Q: What does PBEsol give for AgCoIn2Bi2 (F222)?
A: The calculated E_gap is 0.00 eV.

Q: What does HSE06+D3(BJ) give for AgAlCOCl4 (P-1, No. 2)?
A: The calculated E_gap is 5.75 eV.

Q: What does DD-r²SCANH+SOC give for Hf2TiS6 (P-3m1)?
A: The calculated E_gap is 1.19 eV.

Task: estimate the PBEsol+D3(BJ) result for MgZn3SSe3 (P3m1, No. 156).
Answer: calculated E_gap 1.51 eV

Task: estimate the PBEsol result for Nb4ZnC2P (P-6m2).
Answer: calculated E_gap 0.00 eV

Q: What does LDA give for MnGa2Sn6 (P-62m, No. 189) (remark: not the ground state)?
A: The calculated E_gap is 0.00 eV.

Task: estimate the PBE0 result for Mg2ZnO3 (I4/mmm) (+2.4% uniaxial strain along [110], other dimensions held).
Answer: calculated E_gap 4.88 eV

Task: estimate the HSE06 result for LuZrPSe (R3m, No. 160).
Answer: calculated E_gap 0.00 eV

Q: What does WC give for rock salt strontium monoxide (Fm-3m, No. 225) (shear strain of +2.4% between the [001] and [110] directions)?
A: The calculated E_gap is 3.16 eV.
Measurements on unstrained SrO (Fm-3m) find a band gap of 6.0 eV.

Task: estimate the HISS+SOC result for La4CuIn3 (Pmm2, No. 25) (uniaxial [010] strain of -1%).
Answer: calculated E_gap 0.00 eV

Task: estimate the r²SCAN result for InAl4Sb4P (Cm, No. 8).
Answer: calculated E_gap 0.97 eV

Task: estimate the rMS-RPBEl result for BaSbAs (Amm2, No. 38) (at a pressure of 1.5 GPa).
Answer: calculated E_gap 0.00 eV